Computed values

Task: estimate the r2SCAN result for Mo3GeSi5 (I4mm).
Answer: ΔE_f -0.40 eV atom⁻¹